Simulation summary

The point defect Ag_Cu in SrCu₂O₂ (space group I4₁/amd) (1-in-12 replacement) was studied in HSE06, where its substitution energy equals 0.80 eV.
The point defect Si_Ga in Sc₄RuCu₂Ga (space group R-3m) (1-in-4 replacement) was studied in PBEsol, where its substitution energy equals -0.26 eV.
Within rMS-RPBEl, the point defect Se_Te (site 1 of 2) in Y₄SnPTe₂ (space group P2/m) (1-in-8 replacement) is found to have a substitution energy of -0.38 eV.
The point defect Sn_Ge in MgAg₂GeS₄ (space group I-4) (1-in-5 replacement) was studied in HSE06 (remark: doubtful: it includes the strain energy of another functional's geometry), where its substitution energy equals -0.01 eV.
Within r2SCAN+D3(BJ), I substituting for S in IrSF (space group R3m) (1 in 16) is found to have a substitution energy of 2.79 eV.
Within PBEsol, the point defect B_S in NiAs-type TiS (1-in-18 replacement) is found to have a substitution energy of 3.01 eV.
The point defect Y_Zr (site 4 of 4) in Sr₄Zr₄O₁₁ (space group P1) (1-in-8 replacement) was studied in SevenNet-0+D3(BJ) (machine-learned potential), where its substitution energy equals -0.73 eV.
The point defect Zr_Sc (14-fold site) in Sc₄PtCu₂Ga (space group R-3m) (1-in-16 replacement) was studied in HSE06, where its substitution energy equals 0.49 eV.
Within PBEsol, the point defect Au_Li in LiIrSn₄ (space group Fmmm) (1-in-4 replacement) is found to have a substitution energy of 1.15 eV.
The point defect Ti_Pt in L10 NiPt (space group P4/mmm) (1-in-16 replacement) was studied in PET-OMat-S (machine-learned potential), where its substitution energy equals -2.14 eV.
Within HSE06, the point defect O_N (site 3 of 4) in In₃N₂P (space group P1) (1-in-8 replacement) (remark: doubtful: it includes the strain energy of another functional's geometry) is found to have a substitution energy of -2.41 eV.
The point defect Nb_Ge in Ag₂GeTe₃ (space group Cc) (1-in-6 replacement) was studied in HSE06 (remark: doubtful: it includes the strain energy of another functional's geometry), where its substitution energy equals -0.09 eV.
Co substituting for Ni in Pd3Ni (space group C2/m) (1 in 8) was studied in PBEsol, where its substitution energy equals -0.01 eV.
The point defect Ge_O in powellite (CaMoO₄) (1-in-16 replacement) was studied in HSE06, where its substitution energy equals 7.05 eV.
Within PET-OMat-S (machine-learned potential), the point defect Re_Y in 2H-YCuO₂ (space group P6₃/mmc) (1-in-8 replacement) is found to have a substitution energy of 7.95 eV.
The point defect Ni_Al in Pt₂CuAl (space group P4/mmm) (1-in-8 replacement) was studied in BEEF-vdW, where its substitution energy equals 2.24 eV.